Simulation summary

B₃₆CCa₃Si₉ [R3m], p-type carriers by HSE06 + SOC => peak relaxation-time-normalized power factor at 300 K 11 ×10¹⁰ W/(m K² s), peak relaxation-time-normalized power factor at 600 K 19 ×10¹⁰ W/(m K² s), peak relaxation-time-normalized power factor at 900 K 24 ×10¹⁰ W/(m K² s)